monoclinic hafnium dioxide, Ti–Zr complex (Ti_Hf–Zr_Hf), charge -2, spin 1, about C1 symmetry, nucleus: O with 3 Hf at 2.10 to 2.19 Å and 1 Ti at 2.25 Å, 2.25 Å from the atom with the most spin; r2SCAN on HSE06 geometries (remark: in a test radical the isotropic part was over 25% off the all-electron value); isotropic ¹⁷O hyperfine constant A_iso -0.06 MHz; ¹⁷O dipolar hyperfine coupling T (A∥ = a_iso + 2T) -1.02 MHz